F6 Ni1 Pt1 (P312) was studied in DFT-PBEsol, where its magnetic moment equals 0.25 Bohr magnetons per atom. Measurements on F6 Ni1 Pt1 (phase not stated) find a saturation moment per atom of 0.138 μB (4.2 K).

Within DFT-r2SCAN, Cd2 Pb3 S8 Sn3 (Pmm2) (+1.5% [100] uniaxial strain, lateral dimensions fixed) is found to have an avg. NN distance rNN of 2.818 Å, a shortest Sn–neighbor distance in the first coordination shell of 2.778 Å and a maximum distance from Sn to its first-shell neighbors of 3.227 Å.